Calculated properties

With r²SCAN+rVV10, we obtain for PbAl2Ge2O8 (P21/c) a bulk modulus B0 of 43 GPa.